decomposition of surface-bound MoOCl$_{4}$ to surface-bound MoOCl$_{3}$ and Cl on Mo(110) with 10.7 coadsorbed Si atoms per nm², supercell area of 1.12 nm² / rev-vdW-DF2 (remark: this method missed its lab check on clean surfaces' barriers; the clean surface's value is doubtful) / transition-state energy relative to that on the clean surface, both referenced to the gas phase 3.79 eV
loss of NH from HNCO to give CO in the gas phase, parent molecule: isocyanic acid / CCSD(T)//ωB97X-D3(BJ) (remark: not checked against measurements) / 0 K bond dissociation energy 3.63 eV
amorphous In-Ga-Zn-O (In:Ga:Zn = 2:1:2), O atom (of a hydroxyl; neighbours Zn at 2.11 Å (which has 4 O), In at 2.28 Å (5 O), In at 2.46 Å (5 O); H at 0.985 Å; 0.99 Å from the defect) at an O vacancy holding two H (charge +2; as one H on metal and a hydroxyl; the missing O was bonded to 1 In, 1 Ga and 2 Zn; nearest metals Zn at 1.8 Å, Zn at 2.0 Å, Ga at 2.2 Å, In at 2.9 Å and Zn at 3.3 Å) / r2SCAN (remark: such values missed their lab check; a learned potential made the glass) / nuclear quadrupole coupling constant C_Q of ¹⁷O -4.69 MHz / asymmetry parameter of the nuclear quadrupole interaction 0.49
hydroxylated w-ZnO(0001) with a bridging OH coverage of 5.6 nm⁻², O atom (bonded to H and C, and to Zn of the surface; donating an H bond to O) of intact adsorbed MeOH, areal coverage of 0.92 per square nanometer / HSE06 ΔSCF on r2SCAN+rVV10 geometries (remark: the slab has an unscreened polarization field; the slab's own field lowers the top's lines by roughly 0.2 eV against the substrate's; a bond of the surface opens) / O 1s XPS peak position on a binding-energy scale zeroed at the adsorbate-free surface's vacuum level and calibrated with one measured line 536.02 eV / ΔE$_{B}$(O 1s) relative to the substrate line 2.90 eV
antiparallel bilayer of WSe2 in AbA AcA stacking, registry given bottom first, anions in caps / HSE06-D3(BJ) on r2SCAN+rVV10 geometries (remark: not checked against measurements; sensitive to the layer spacing, which this method didn't relax) / energy relative to AbA BaB stacking 141.60 meV per unit cell
bare amorphous InGaZnO4, surface Zn atom (bonded to 2 O, and to Ru of the adsorbate; 0.9 Å below the adsorbate-free surface's top heavy atom) beside intact adsorbed Ru(EtCp)2, coverage 0.86 per nm² / r2SCAN ΔSCF on r2SCAN+rVV10 geometries (remark: its lab check passed, but had no case like this; one small patch, and a learned potential made the glass; a bond of the surface opens) / ΔE$_{B}$(Zn 2p3/2) relative to the substrate line 0.44 eV / initial-state part of BE(Zn 2p3/2) − BE(substrate Zn 2p3/2) 0.81 eV / final-state (screening) contribution to the Zn 2p3/2 binding energy shift from the substrate line -0.37 eV
the reaction cyclo[C(CH2CH3)CH2CH2CH2CH]* → cyclo[C(CH2CH3)CH2CH2CHCH]* + H* on Rh(111) / rev-vdW-DF2 (remark: this method missed its lab check) / reaction barrier measured from the adsorbed reactant 0.31 eV / apparent activation energy relative to the gas-phase reactant -1.12 eV
an isolated pair of neutral Ca and Rh atoms, lowest electronic state found, head-on collision, by centre-of-mass energy / scalar-relativistic PBE0 (remark: not checked against measurements) / apsis of the collision at 1000 eV 0.581 angstrom / apsis of the collision at 3000 eV 0.3977 angstrom